With transition-state theory on optB88-vdW//r2SCAN+rVV10, we obtain for the reaction [C2HN3]H* + RuO4 → [C2HN3]ORuO2(OH)* at a full inhibitor layer of 1,2,4-triazole (bound by triazole + OH* → C2H2N3* + H2O; 3.4 per nm²), less one molecule per cell, on a-SiO₂ slab with 4.1 surface OH per nm² (1.45 nm² periodic slab, gas held at 10 Pa) (remark: not checked against measurements; from a constrained structure, not a true saddle; one patch of a glass that a learned potential made; the slab has a lower form; with estimated vibrations) a log10 of the net rate per site in s⁻¹, ignoring competing reactions (150 °C) of -5.7, a log10 of the net rate per site in s⁻¹, ignoring competing reactions (250 °C) of -4.6 and a log10 of the net rate per site in s⁻¹, ignoring competing reactions (350 °C) of -3.9.